Calculated properties

WC run on La₄Ru₂MnFeSi₄ [I4̄2m] finished: magnetic moment per atom = 0.19 Bohr magnetons per atom
PBEsol run on TiO, (10-11) film, about 7 Å thick, with N for the outermost O finished: magnetic moment per atom = 0.04 Bohr magnetons per atom
WC run on MnSb [P63/mmc], (11-20) surface, 8.0 Å film finished: magnetic moment per atom = 1.59 Bohr magnetons per atom
PBE run on CoPtNiAl3 [C2/m], (110) surface, 9.7 Å film finished: magnetic moment per atom = 0.00 Bohr magnetons per atom